Computed values

At the PBEsol level, GaAl [Cm] shows a formation energy from the elements of 0.02 eV per atom.
At the PET-OMat-S (machine-learned potential) level, Ag3Cd [P63/mmc] shows a formation energy from the elements of -0.06 eV per atom.
At the PET-OMat-S (machine-learned potential) level, K4I2BrCl [I4/mmm] shows a formation energy from the elements of -1.69 eV per atom.
According to LDA, Ba2PCl [R-3m] has a formation energy from the elements of -1.77 eV per atom.